As dangling-bond defect (two As–Ga back bonds, one As–In) after Cl addition, in the interfacial region of Al2O3 on In0.5Ga0.5As(110), 0.6 Å into the In0.5Ga0.5As from interface 1, the upper (110) face of In0.5Ga0.5As against Al2O3 / r²SCAN (remark: one site in one model; the glass itself may hold the carrier; a lower structure may be missing; the passivant doesn't stay bonded at the defect; the defect moves or rebonds away from this site; its depth differs with its charge; the same calculation in HSE06 missed its lab check) / Fermi level position above the In0.5Ga0.5As VBM where the stable charge state changes between 0 and -1: 0.01 eV / Fermi level position above the In0.5Ga0.5As VBM where the stable charge state changes between -1 and -2: 0.08 eV